Calculations on Tl<sub>3</sub>SO<sub>4</sub>F in #215 (keeping the Cs<sub>3</sub>SO<sub>4</sub>F lattice) with DSH yield a calculated minimum direct energy gap of 5.662 eV.